Relaxed structures from a DFT study of these cases:
- a 2-atom Bi cluster on bare RuAl(110)
- a single Bi adatom on bare RuAl(110)
- a 3-atom Bi cluster on bare RuAl(110)
- a 4-atom Bi cluster on bare RuAl(110)

They can include metastable forms and reference structures, such as a clean host or a free molecule. Learned potentials proposed many of the starting structures, and made any amorphous part.

A slab (Al32Bi3Ru32, net moment 2.5 μB), relaxed in r2SCAN+rVV10 with the first 32 atoms held:
67
Lattice="11.9071 0 0 -5.9535 8.4196 0 0 0 24.8" pbc="T T F"
Al 1.488 0 2
Al 4.465 0 2
Al 7.442 0 2
Al 10.419 0 2
Ru 0 2.105 2
Ru 2.977 2.105 2
Ru 5.954 2.105 2
Ru 8.93 2.105 2
Al -1.488 4.21 2
Al 1.488 4.21 2
Al 4.465 4.21 2
Al 7.442 4.21 2
Ru -2.977 6.315 2
Ru 0 6.315 2
Ru 2.977 6.315 2
Ru 5.954 6.315 2
Ru 0 0 4.105
Ru 2.977 0 4.105
Ru 5.954 0 4.105
Ru 8.93 0 4.105
Al -1.488 2.105 4.105
Al 1.488 2.105 4.105
Al 4.465 2.105 4.105
Al 7.442 2.105 4.105
Ru -2.977 4.21 4.105
Ru 0 4.21 4.105
Ru 2.977 4.21 4.105
Ru 5.954 4.21 4.105
Al -4.465 6.315 4.105
Al -1.488 6.315 4.105
Al 1.488 6.315 4.105
Al 4.465 6.315 4.105
Al 1.506 4.205 6.138
Al 7.446 0.004 6.247
Al 10.424 0.001 6.152
Ru 0.006 2.106 6.203
Ru 2.976 2.101 6.194
Ru 5.941 2.105 6.204
Ru 8.94 2.119 6.208
Al -1.477 4.214 6.238
Al 4.448 4.216 6.161
Al 7.435 4.22 6.229
Ru -2.979 6.299 6.201
Ru 0.012 6.318 6.205
Ru 2.968 6.324 6.194
Ru 5.951 6.321 6.196
Al -4.457 8.419 6.193
Al -1.504 8.418 6.158
Al 7.441 2.101 8.202
Al 1.496 2.023 8.309
Al -1.472 2.133 8.28
Al 4.446 2.146 8.317
Ru 0.135 4.201 8.333
Ru 2.931 4.202 8.268
Ru 5.883 4.234 8.328
Al -4.469 6.343 8.289
Al -1.473 6.282 8.256
Al 4.433 6.27 8.296
Al 1.497 6.365 8.291
Ru -2.921 8.409 8.286
Ru 5.899 8.39 8.268
Ru 5.857 0 8.357
Ru -2.987 4.233 8.446
Ru 3.081 8.409 8.353
Bi 7.458 0.355 10.506
Bi 7.208 3.739 10.599
Bi -1.273 4.273 10.552

A slab (Al32Bi3Ru32), relaxed in RPBE with the first 32 atoms held:
67
Lattice="11.9071 0 0 -5.9535 8.4196 0 0 0 24.8" pbc="T T F"
Al 1.488 0 2
Al 4.465 0 2
Al 7.442 0 2
Al 10.419 0 2
Ru 0 2.105 2
Ru 2.977 2.105 2
Ru 5.954 2.105 2
Ru 8.93 2.105 2
Al -1.488 4.21 2
Al 1.488 4.21 2
Al 4.465 4.21 2
Al 7.442 4.21 2
Ru -2.977 6.315 2
Ru 0 6.315 2
Ru 2.977 6.315 2
Ru 5.954 6.315 2
Ru 0 0 4.105
Ru 2.977 0 4.105
Ru 5.954 0 4.105
Ru 8.93 0 4.105
Al -1.488 2.105 4.105
Al 1.488 2.105 4.105
Al 4.465 2.105 4.105
Al 7.442 2.105 4.105
Ru -2.977 4.21 4.105
Ru 0 4.21 4.105
Ru 2.977 4.21 4.105
Ru 5.954 4.21 4.105
Al -4.465 6.315 4.105
Al -1.488 6.315 4.105
Al 1.488 6.315 4.105
Al 4.465 6.315 4.105
Al 10.421 0.002 6.207
Ru 2.977 2.101 6.244
Al 1.502 4.206 6.193
Al 4.452 4.216 6.216
Ru -2.979 6.296 6.249
Ru 2.969 6.326 6.242
Ru 5.95 6.317 6.244
Al -4.459 8.417 6.241
Al -1.5 8.416 6.211
Al 7.445 0.006 6.304
Ru 0.006 2.108 6.252
Ru 5.942 2.105 6.253
Ru 8.938 2.12 6.257
Al -1.479 4.213 6.3
Al 7.436 4.217 6.291
Ru 0.011 6.317 6.252
Al 7.44 2.102 8.322
Al 1.496 2.029 8.427
Al -1.472 2.135 8.397
Al 4.447 2.139 8.442
Ru 0.13 4.203 8.439
Ru 2.935 4.202 8.357
Ru 5.884 4.232 8.434
Al -4.471 6.339 8.4
Al -1.473 6.281 8.368
Al 4.435 6.277 8.415
Al 1.497 6.366 8.403
Ru -2.927 8.407 8.373
Ru 5.905 8.394 8.357
Ru 5.861 -0.001 8.463
Ru 3.074 8.415 8.46
Ru -2.986 4.23 8.571
Bi 7.454 0.346 10.681
Bi -1.259 4.276 10.725
Bi 7.191 3.753 10.777

A slab (Al32Bi3Ru32, net moment 0.1 μB), relaxed in r2SCAN+rVV10 with the first 32 atoms held:
67
Lattice="11.9071 0 0 -5.9535 8.4196 0 0 0 24.8" pbc="T T F"
Al 1.488 0 2
Al 4.465 0 2
Al 7.442 0 2
Al 10.419 0 2
Ru 0 2.105 2
Ru 2.977 2.105 2
Ru 5.954 2.105 2
Ru 8.93 2.105 2
Al -1.488 4.21 2
Al 1.488 4.21 2
Al 4.465 4.21 2
Al 7.442 4.21 2
Ru -2.977 6.315 2
Ru 0 6.315 2
Ru 2.977 6.315 2
Ru 5.954 6.315 2
Ru 0 0 4.105
Ru 2.977 0 4.105
Ru 5.954 0 4.105
Ru 8.93 0 4.105
Al -1.488 2.105 4.105
Al 1.488 2.105 4.105
Al 4.465 2.105 4.105
Al 7.442 2.105 4.105
Ru -2.977 4.21 4.105
Ru 0 4.21 4.105
Ru 2.977 4.21 4.105
Ru 5.954 4.21 4.105
Al -4.465 6.315 4.105
Al -1.488 6.315 4.105
Al 1.488 6.315 4.105
Al 4.465 6.315 4.105
Al 4.474 0.002 6.187
Al 7.434 0.002 6.187
Ru 0 2.112 6.189
Ru 2.971 2.101 6.198
Ru 5.954 2.121 6.194
Ru 8.937 2.101 6.197
Al -1.493 4.21 6.173
Al 1.493 4.21 6.173
Al 4.461 4.21 6.237
Al 7.446 4.21 6.237
Ru -2.971 6.319 6.198
Ru 0 6.308 6.189
Ru 2.971 6.319 6.198
Ru 5.953 6.299 6.194
Al -4.473 8.418 6.187
Al 4.473 8.418 6.187
Ru 0 0.012 8.291
Ru 2.977 0 8.277
Ru 8.93 0 8.277
Al -1.478 2.104 8.288
Al 1.477 2.105 8.288
Al 4.478 2.095 8.252
Al 7.431 2.096 8.253
Ru -2.918 4.209 8.335
Ru -0.001 4.21 8.272
Ru 2.919 4.21 8.334
Al -1.478 6.316 8.288
Al 1.478 6.314 8.288
Al 4.476 6.324 8.253
Al 7.43 6.324 8.252
Ru 0.001 8.407 8.291
Ru 5.954 4.21 8.484
Bi 4.148 4.201 10.631
Bi 7.759 4.21 10.631
Bi 5.954 4.161 12.904

A slab (Al32Bi3Ru32), relaxed in RPBE with the first 32 atoms held:
67
Lattice="11.9071 0 0 -5.9535 8.4196 0 0 0 24.8" pbc="T T F"
Al 1.488 0 2
Al 4.465 0 2
Al 7.442 0 2
Al 10.419 0 2
Ru 0 2.105 2
Ru 2.977 2.105 2
Ru 5.954 2.105 2
Ru 8.93 2.105 2
Al -1.488 4.21 2
Al 1.488 4.21 2
Al 4.465 4.21 2
Al 7.442 4.21 2
Ru -2.977 6.315 2
Ru 0 6.315 2
Ru 2.977 6.315 2
Ru 5.954 6.315 2
Ru 0 0 4.105
Ru 2.977 0 4.105
Ru 5.954 0 4.105
Ru 8.93 0 4.105
Al -1.488 2.105 4.105
Al 1.488 2.105 4.105
Al 4.465 2.105 4.105
Al 7.442 2.105 4.105
Ru -2.977 4.21 4.105
Ru 0 4.21 4.105
Ru 2.977 4.21 4.105
Ru 5.954 4.21 4.105
Al -4.465 6.315 4.105
Al -1.488 6.315 4.105
Al 1.488 6.315 4.105
Al 4.465 6.315 4.105
Al 1.481 0 6.238
Al 4.473 0 6.238
Al 7.434 0 6.238
Al 10.427 0 6.238
Ru 0 2.113 6.233
Ru 2.974 2.102 6.243
Ru 5.954 2.122 6.242
Ru 8.934 2.102 6.243
Al -1.499 4.21 6.233
Al 1.499 4.21 6.233
Ru -2.973 6.318 6.243
Ru 0 6.307 6.233
Ru 2.974 6.318 6.243
Ru 5.953 6.298 6.242
Al 4.463 4.21 6.301
Al 7.444 4.21 6.301
Ru 0 4.21 8.345
Ru 0 0.013 8.382
Ru 2.977 0 8.368
Ru 8.93 0 8.368
Al -1.48 2.105 8.4
Al 1.479 2.106 8.4
Al 4.478 2.093 8.363
Al 7.431 2.095 8.363
Al -1.48 6.315 8.4
Al 1.48 6.313 8.4
Al 4.476 6.325 8.363
Al 7.43 6.326 8.363
Ru 0.001 8.407 8.382
Ru -2.933 4.209 8.451
Ru 2.933 4.21 8.451
Ru 5.954 4.21 8.618
Bi 4.138 4.2 10.817
Bi 7.769 4.214 10.817
Bi 5.954 4.16 13.155

A slab (Al32Bi4Ru32), relaxed in PBEsol with the first 32 atoms held:
68
Lattice="11.9071 0 0 -5.9535 8.4196 0 0 0 24.8" pbc="T T F"
Al 1.488 0 2
Al 4.465 0 2
Al 7.442 0 2
Al 10.419 0 2
Ru 0 2.105 2
Ru 2.977 2.105 2
Ru 5.954 2.105 2
Ru 8.93 2.105 2
Al -1.488 4.21 2
Al 1.488 4.21 2
Al 4.465 4.21 2
Al 7.442 4.21 2
Ru -2.977 6.315 2
Ru 0 6.315 2
Ru 2.977 6.315 2
Ru 5.954 6.315 2
Ru 0 0 4.105
Ru 2.977 0 4.105
Ru 5.954 0 4.105
Ru 8.93 0 4.105
Al -1.488 2.105 4.105
Al 1.488 2.105 4.105
Al 4.465 2.105 4.105
Al 7.442 2.105 4.105
Ru -2.977 4.21 4.105
Ru 0 4.21 4.105
Ru 2.977 4.21 4.105
Ru 5.954 4.21 4.105
Al -4.465 6.315 4.105
Al -1.488 6.315 4.105
Al 1.488 6.315 4.105
Al 4.465 6.315 4.105
Al 1.469 0.006 6.153
Al 4.462 0.003 6.231
Al 7.445 0.003 6.232
Al 10.438 0.006 6.154
Ru 0 2.124 6.195
Ru 2.977 2.105 6.193
Ru 5.953 2.086 6.195
Ru 8.93 2.105 6.192
Al -1.492 4.207 6.231
Al 1.492 4.207 6.231
Al 4.484 4.204 6.153
Al 7.423 4.204 6.154
Ru -2.994 6.314 6.196
Ru 0 6.315 6.186
Ru 2.994 6.315 6.196
Ru 5.954 6.315 6.196
Al -1.502 6.314 8.21
Al 1.502 6.316 8.21
Ru 0 0.016 8.251
Ru 2.879 0.024 8.302
Ru 9.027 0.024 8.302
Al -1.484 2.133 8.308
Al 1.485 2.133 8.307
Al 4.469 2.077 8.307
Al 7.437 2.078 8.308
Ru 3.074 4.186 8.301
Ru 5.953 4.194 8.251
Ru 8.834 4.186 8.302
Al 4.481 6.316 8.343
Al 7.426 6.314 8.343
Ru 5.953 0.01 8.419
Ru 0.001 4.2 8.419
Bi -1.693 4.643 10.581
Bi 1.696 4.646 10.58
Bi -1.696 7.983 10.581
Bi 1.693 7.986 10.581

A slab (Al32Bi4Ru32), relaxed in PBEsol with the first 32 atoms held:
68
Lattice="11.9071 0 0 -5.9535 8.4196 0 0 0 24.8" pbc="T T F"
Al 1.488 0 2
Al 4.465 0 2
Al 7.442 0 2
Al 10.419 0 2
Ru 0 2.105 2
Ru 2.977 2.105 2
Ru 5.954 2.105 2
Ru 8.93 2.105 2
Al -1.488 4.21 2
Al 1.488 4.21 2
Al 4.465 4.21 2
Al 7.442 4.21 2
Ru -2.977 6.315 2
Ru 0 6.315 2
Ru 2.977 6.315 2
Ru 5.954 6.315 2
Ru 0 0 4.105
Ru 2.977 0 4.105
Ru 5.954 0 4.105
Ru 8.93 0 4.105
Al -1.488 2.105 4.105
Al 1.488 2.105 4.105
Al 4.465 2.105 4.105
Al 7.442 2.105 4.105
Ru -2.977 4.21 4.105
Ru 0 4.21 4.105
Ru 2.977 4.21 4.105
Ru 5.954 4.21 4.105
Al -4.465 6.315 4.105
Al -1.488 6.315 4.105
Al 1.488 6.315 4.105
Al 4.465 6.315 4.105
Al 4.473 0.011 6.137
Al 7.459 4.208 6.129
Al 1.492 0.018 6.246
Al 10.404 0 6.172
Ru -0.011 2.11 6.208
Ru 2.985 2.129 6.211
Ru 5.962 2.107 6.204
Ru 8.925 2.1 6.197
Al -1.517 4.212 6.154
Al 1.489 4.218 6.237
Al 4.478 4.215 6.24
Ru -2.986 6.334 6.193
Ru -0.023 6.311 6.17
Ru 2.978 6.296 6.215
Ru 5.98 6.322 6.178
Al 1.497 8.413 6.199
Al 1.509 2.137 8.238
Ru 8.874 4.18 8.25
Al 1.379 6.301 8.228
Al 4.583 6.256 8.229
Ru -0.084 8.405 8.247
Al 7.465 1.981 8.322
Al 10.362 2.095 8.333
Al 4.465 2.165 8.296
Ru -0.098 4.195 8.297
Ru 6.124 4.18 8.308
Al -1.525 6.25 8.315
Al -4.452 6.366 8.3
Ru 3.017 8.325 8.335
Ru -2.852 8.413 8.328
Ru 11.843 0.023 8.353
Ru 2.98 4.271 8.501
Bi 1.565 0.26 10.47
Bi 1.196 4.017 10.621
Bi 4.813 4.227 10.62
Bi 2.972 6.761 10.605

A slab (Al32Bi4Ru32, net moment 2 μB), relaxed in r2SCAN+rVV10 with the first 32 atoms held:
68
Lattice="11.9071 0 0 -5.9535 8.4196 0 0 0 24.8" pbc="T T F"
Al 1.488 0 2
Al 4.465 0 2
Al 7.442 0 2
Al 10.419 0 2
Ru 0 2.105 2
Ru 2.977 2.105 2
Ru 5.954 2.105 2
Ru 8.93 2.105 2
Al -1.488 4.21 2
Al 1.488 4.21 2
Al 4.465 4.21 2
Al 7.442 4.21 2
Ru -2.977 6.315 2
Ru 0 6.315 2
Ru 2.977 6.315 2
Ru 5.954 6.315 2
Ru 0 0 4.105
Ru 2.977 0 4.105
Ru 5.954 0 4.105
Ru 8.93 0 4.105
Al -1.488 2.105 4.105
Al 1.488 2.105 4.105
Al 4.465 2.105 4.105
Al 7.442 2.105 4.105
Ru -2.977 4.21 4.105
Ru 0 4.21 4.105
Ru 2.977 4.21 4.105
Ru 5.954 4.21 4.105
Al -4.465 6.315 4.105
Al -1.488 6.315 4.105
Al 1.488 6.315 4.105
Al 4.465 6.315 4.105
Al 1.466 0.005 6.152
Al 4.46 0.001 6.234
Al 7.447 0.001 6.235
Al 10.441 0.005 6.152
Ru 0 2.126 6.2
Ru 2.977 2.105 6.196
Ru 5.954 2.084 6.2
Ru 8.93 2.105 6.196
Al -1.493 4.209 6.234
Al 1.494 4.209 6.234
Al 4.488 4.205 6.152
Al 7.419 4.205 6.152
Ru -2.994 6.315 6.203
Ru 0 6.315 6.203
Ru 2.994 6.315 6.203
Ru 5.954 6.315 6.198
Al -1.51 6.314 8.215
Al 1.51 6.315 8.215
Ru 0 0.023 8.274
Ru 2.869 0.025 8.319
Ru 9.038 0.026 8.319
Al -1.482 2.141 8.29
Al 1.483 2.142 8.29
Al 4.471 2.068 8.29
Al 7.436 2.069 8.29
Ru 3.085 4.184 8.319
Ru 5.953 4.187 8.274
Ru 8.822 4.184 8.319
Al 4.49 6.315 8.324
Al 7.417 6.314 8.324
Ru 5.954 0.003 8.439
Ru 0 4.206 8.439
Bi -1.711 4.635 10.594
Bi 1.712 4.636 10.594
Bi -1.712 7.993 10.594
Bi 1.712 7.995 10.594

A slab (Al32Bi4Ru32), relaxed in RPBE with the first 32 atoms held:
68
Lattice="11.9071 0 0 -5.9535 8.4196 0 0 0 24.8" pbc="T T F"
Al 1.488 0 2
Al 4.465 0 2
Al 7.442 0 2
Al 10.419 0 2
Ru 0 2.105 2
Ru 2.977 2.105 2
Ru 5.954 2.105 2
Ru 8.93 2.105 2
Al -1.488 4.21 2
Al 1.488 4.21 2
Al 4.465 4.21 2
Al 7.442 4.21 2
Ru -2.977 6.315 2
Ru 0 6.315 2
Ru 2.977 6.315 2
Ru 5.954 6.315 2
Ru 0 0 4.105
Ru 2.977 0 4.105
Ru 5.954 0 4.105
Ru 8.93 0 4.105
Al -1.488 2.105 4.105
Al 1.488 2.105 4.105
Al 4.465 2.105 4.105
Al 7.442 2.105 4.105
Ru -2.977 4.21 4.105
Ru 0 4.21 4.105
Ru 2.977 4.21 4.105
Ru 5.954 4.21 4.105
Al -4.465 6.315 4.105
Al -1.488 6.315 4.105
Al 1.488 6.315 4.105
Al 4.465 6.315 4.105
Al 1.47 0.007 6.205
Al 10.437 0.007 6.205
Ru 0 2.13 6.247
Ru 2.977 2.105 6.241
Ru 5.954 2.08 6.247
Ru 8.93 2.105 6.241
Al 4.483 4.203 6.205
Al 7.424 4.203 6.205
Ru 5.954 6.315 6.247
Al 4.461 -0.001 6.295
Al 7.446 -0.001 6.296
Al -1.492 4.211 6.295
Al 1.492 4.211 6.295
Ru -2.993 6.315 6.251
Ru 0 6.315 6.254
Ru 2.993 6.315 6.251
Al -1.513 6.314 8.334
Al 1.514 6.315 8.334
Ru 0 0.022 8.36
Ru 2.871 0.024 8.422
Ru 9.036 0.025 8.421
Al -1.483 2.143 8.402
Al 1.483 2.143 8.401
Al 4.471 2.066 8.401
Al 7.436 2.067 8.402
Ru 3.083 4.186 8.421
Ru 5.953 4.188 8.36
Ru 8.825 4.186 8.421
Al 4.489 6.315 8.446
Al 7.418 6.314 8.446
Ru 0.001 4.215 8.565
Ru 0 8.415 8.565
Bi -1.732 4.617 10.769
Bi 1.733 4.619 10.769
Bi -1.732 8.009 10.769
Bi 1.732 8.012 10.769
